1. Li3In2CoO6 [C2/m]: r2SCAN energy of mixing from LiCoO2 and LiInO2 in the R-3m structure 35.88 meV/atom
2. ordered In0.25Ga0.25Al0.5N [P3m1, #156], Mg_Ga, 1/4 substitution: PBEsol (remark: doubtful) net spin moment of the cell 0.191 μB, largest spin moment on one atom 0.074 μB
3. zinc-blende GaP, (110) surface, slab thickness = 7.7 Å: r2SCAN calculated smallest direct gap 2.129 eV [experiment: bulk GaP (F-43m): smallest direct gap 2.78 eV (298 K, at zone centre)]
4. ordered ZnSn0.5Ge0.5O3 [R3, #146]: SevenNet-0 (machine-learned potential) shear modulus (Hill average) 29.42 GPa, Young's modulus (Hill average) 82.70 GPa, highest zone-centre vibration of the computed cell 607.3 cm⁻¹, energy of mixing from ZnSnO3 and ZnGeO3 in the R-3 structure 10.89 meV/atom, Poisson's ratio (Hill average) 0.405, longitudinal speed of sound in a polycrystal 5.444 km/s